First-principles data

Q: What does r2SCAN give for Hf2TiNiPd3As4 (space group Pm)?
A: The E_form is -0.8 eV/atom.